Formula & Case & Theory & Result \\
\hline
gaseous GaMe2(OSiH3)⁻ & doublet, anion of: dimethyl(siloxo)gallium & ωB97X-D3(BJ) & Hirshfeld charge on the Ga atom 0.15 e; Hirshfeld charge on each methyl ligand -0.31 e; Hirshfeld charge on the siloxo ligand -0.53 e; Hirshfeld spin population on the Ga atom 0.72; Hirshfeld spin population on each methyl ligand 0.1; Hirshfeld spin population on the siloxo ligand 0.07 \\
gaseous GaMe2F⁻ & doublet, anion of: fluorodimethylgallium & ωB97X-D3(BJ) & Hirshfeld charge on the Ga atom 0.09 e; Hirshfeld charge on each methyl ligand -0.33 e; Hirshfeld charge on the F atom -0.43 e; Hirshfeld spin population on the Ga atom 0.73; Hirshfeld spin population on each methyl ligand 0.11; Hirshfeld spin population on the F atom 0.04 \\
gaseous Ga(CH2tBu)Cl2⁻ & doublet, anion of: dichloro(neopentyl)gallium & ωB97X-D3(BJ) & Hirshfeld charge on the Ga atom 0.14 e; Hirshfeld charge on the neopentyl ligand -0.32 e; Hirshfeld charge on each Cl atom -0.40 e; Hirshfeld spin population on the Ga atom 0.66; Hirshfeld spin population on the neopentyl ligand 0.18; Hirshfeld spin population on each Cl atom 0.08 \\
gaseous GaFBr & name: bromofluorogallium & ωB97X-D3(BJ) & Hirshfeld charge on the Ga atom 0.47 e; Hirshfeld charge on the F atom -0.31 e; Hirshfeld charge on the Br atom -0.16 e; Hirshfeld spin population on the Ga atom 0.70; Hirshfeld spin population on the F atom 0.09; Hirshfeld spin population on the Br atom 0.20 \\